Simulation summary

Q: What does PBEsol ΔSCF on r2SCAN+rVV10 geometries give for a Co atom (in C5H5Co; bonded to 5 C, and to 3 Co of the surface) of the adsorbed product of the step Co(C5H5)(CO)* → Co(C5H5)* + CO* (earlier: CoCp(CO)2 dissociates at its bond to CO) on bare Co(0001) (coverage 1.19 per nm²) (remark: not checked against measurements; the product may have lower forms; about the mean of a spin-split line; less sure for a transition metal in a compound)?
A: The core-level Co 2p3/2 binding-energy shift (relative to Co bonded to 7 C in gaseous CoCp(CO)2, after adding the adsorbate-free surface's work function) is -3.05 eV.